DFT results

Q: What does HSE06 + spin-orbit coupling give for holes in the valence band of ZnSr2TeO6 (#12)?
A: The maximum PF/τ at 300 K is 26 ×10¹⁰ W/(m K² s), the maximum PF/τ at 600 K is 47 ×10¹⁰ W/(m K² s) and the maximum PF/τ at 900 K is 53 ×10¹⁰ W/(m K² s).